DFT results

formula, symmetry, functional, remark, energy of formation [eV per atom]
Hf2Zr2NbN5, R-3m, PBE, doubtful: it includes the strain energy of another functional's geometry, -1.61
W₃P, I4̄2m, MACE-MPA-0 (machine-learned potential), -, -0.14
ordered AlTe₀.₂₅Se₀.₅S₀.₂₅, P3m1, LDA, -, -0.62
ordered Mg₀.₆Zn₀.₄O, R3̄m, SevenNet-l3i5+D3(BJ) (machine-learned potential), -, -2.25